| Formula | Space group | Theory | Shear modulus μ [GPa] | Young's modulus E [GPa] |
|---|---|---|---|---|
| tetragonal BaBe2P2 | I4/mmm | r2SCAN | 50 | 123 |
| cubic Al2Dy3Ni6 | Im-3m | r2SCAN | 56 | 145 |
| tetragonal AgAlHg2Te4 | I-4 | r2SCAN+rVV10 | 15 | 40 |
| TeBr | C2/m | r2SCAN+rVV10 | 10 | 26 |